Calculated properties

- S transport along the coincidence interface of Cu(111) with SiO2(0001) (α-quartz, O-terminated), lattices matched 4:1 by surface cells, in-plane rotation 0°, SiO2 lattice strained to fit by 2.8% and 2.8%: RPBE (remark: the same calculation in r2SCAN missed its lab check; an idealized interface; may depend on the cell's width) migration barrier of the S interstitial or interstitialcy (along [-101]) 1.03 eV, migration barrier of the S interstitial or interstitialcy (along [1-21]) 1.31 eV